Simulation summary

Calculations on monoclinic Mg₄TaNbN₆ (space group C2) with SevenNet-l3i5 (machine-learned potential) yield an energy of formation of -1.07 eV per atom.

Calculations on rhombohedral Li₂SiTeO₆ (space group R3) with SevenNet-0 (machine-learned potential) yield a volume of 10.2 Å³ per atom.

Calculations on Cd3Hg2Zn3S8 (space group P3m1) (at 4.5 GPa) with DFT (LDA) yield a volume of 21.2 Å³ per atom.

Calculations on Ga2AlN2As (space group P3m1) (on the lattice of Ga2AlN2P) with PET-MAD-S 1.6 (machine-learned potential) yield a lowest optical phonon at the zone centre (negative if imaginary) of 43.60 cm⁻¹.

With optB88-vdW, we obtain for monoclinic Ge₃S₅Se (space group Cm) ((001) in-plane biaxial strain of +3%) an energy relative to the unstrained cell of 8.139 meV/atom and a mean in-plane stress, positive in tension of 1.915 GPa.

With r2SCAN+SOC, we obtain for β-bismuth tetratitanate a computed smallest direct gap of 2.963 eV.

With HISS, we obtain for cubic Ca₆HfO₈ (space group Fm3̄m) a volume of 14.4 Å³ per atom.

With DFT (r2SCAN), we obtain for hexagonal Y₂CN₂O₂ (space group P6₃/mmc) (ε_[0001] = +2.25%, uniaxial) a mean transverse strain of -0.670 %.

Calculations on tetragonal cadmium diarsenide (CdAs₂) (space group I4₁22) with PET-MAD-S 1.6 (machine-learned potential) yield a volume of 25.6 Å³ per atom.

Calculations on tetragonal TiNbAgAl₅ (space group P4/mmm) with BEEF-vdW yield an energy of formation of -0.20 eV per atom.

With MACE-MPA-0 (machine-learned potential), we obtain for pyrochlore lutetium hafnate (space group Fd3̄m) an energy of formation of -3.73 eV per atom.

With r2SCAN+rVV10, we obtain for orthorhombic RbAu₂PTe₄ (space group I222) a computed band gap of 0.34 eV.

With hybrid DFT (HSE06), we obtain for rhombohedral Sn₈S₃Se₄Te (space group R3m) a computed band gap of 0.35 eV.

Calculations on Ba2SrMn2O8 (space group R-3m) (+0.75% biaxial strain in the (0001) plane) with HSE12 yield a computed band gap of 4.04 eV.

With PET-OMat-S (machine-learned potential), we obtain for MgO (space group Fm-3m) (+1.5% uniaxial strain along [111], other dimensions held) an energy relative to the unstrained cell of 2.300 meV/atom and a uniaxial stress, positive in tension of 5.025 GPa.

Calculations on monoclinic IrClBr₃ (space group Cc) with r2SCAN+D3(BJ) yield a density of states within about 0.2 eV of the Fermi level of 0.565 states/eV per atom, a spin polarisation near the Fermi level of -62.51 % and a largest spin moment on one atom of 0.426 μB.

Calculations on BaMgAu (space group P4/nmm) with optB86b-vdW yield a density of states within about 0.2 eV of the Fermi level of 0.747 states/eV per atom.

With DD-r2SCANH, we obtain for monoclinic SbNO (space group Cc) ((001) in-plane biaxial strain of +0.5%) a computed band gap of 3.69 eV.

Calculations on tetragonal Cu₃AuAl₄ (space group P4/mmm) with hybrid DFT (HSE06) (remark: doubtful: it includes the strain energy of another functional's geometry) yield an energy of formation of -0.16 eV per atom.

With r2SCAN+D3(BJ), we obtain for Mo4C3 (space group I4/mmm) a volume of 11.2 Å³ per atom.

Calculations on tetragonal ZrTi₃N₄ (space group I4/mmm) with WC (remark: doubtful: it includes the strain energy of another functional's geometry) yield an energy of formation of -2.11 eV per atom.

Calculations on tetragonal Hf₂GeAs₃ (space group P4̄m2) with hybrid DFT (HSE06) yield a computed band gap of 0.00 eV.

Calculations on orthorhombic Sc₂S₂Te (space group Immm) ((100) in-plane biaxial strain of +1.5%) with DFT (r2SCAN) yield an energy relative to the unstrained cell of 4.284 meV/atom and a mean in-plane stress, positive in tension of 1.770 GPa.

With DFT-PBEsol, we obtain for trigonal InSiCN (space group P3m1) a mean electron mass of 0.22 electron masses.